Calculated properties

Formula, Space group, Method, Magnetocrystalline anisotropy coefficient [MJ/m³], Magnetocrystalline energy [meV per magnetic atom]
hexagonal FeRh6Pt, P-6m2, r2SCAN with spin–orbit coupling, 0.47, 0.32